Calculations on BaRu2Ga5 [Immm] with PBEsol yield a V/N of 19.2 Å^3/atom.